Computed values

Si2H6 adsorbed on Si-terminated PtSi(011) (axes b < a < c) precovered with 4.4 PF3 per nm², supercell area of 1.58 nm² | rev-vdW-DF2 (remark: the layer rearranges into a lower form than its reference; the search may have missed a lower arrangement of the layer) | maximum Si–H bond distance in the adsorbate 1.50 Å | intra-adsorbate Si–Si bond length 2.34 Å
SiH$_{3}$Cl adsorbed on the Br-precovered (6.5 nm⁻²), Si-terminated (112) surface of tetragonal MoSi$_{2}$, supercell area of 1.24 nm² | rev-vdW-DF2 (remark: the surface itself rearranges; the layer has a lower arrangement that the search missed) | maximum Si–H bond distance in the adsorbate 1.49 Å | intra-adsorbate Si–Cl bond length 2.08 Å
Si2H6 adsorbed on Si-terminated MnP-type RhSi(011) (axes b < a < c) precovered with 4.4 PF3 per nm², supercell area of 1.58 nm² | rev-vdW-DF2 (remark: an adsorbed state may be short-lived) | maximum Si–H bond distance in the adsorbate 1.50 Å | intra-adsorbate Si–Si bond length 2.35 Å